Calculated properties

Calculations on Na<sub>3</sub>CuFe<sub>2</sub>O<sub>6</sub> (space group P-3m1) with r²SCAN+U yield a ρ of 4.52 g/cm^3 and a formation energy ΔE<sub>cp</sub> relative to the most competing phases of 15 meV atom⁻¹. With DFT (PBEsol), we obtain for cubic perovskite SrTaO<sub>3</sub> (space group Pm-3m) a ρ of 8.11 g/cm^3 and an electronic density of states at the Fermi level N(E<sub>F</sub>) of 0.22 per eV per atom.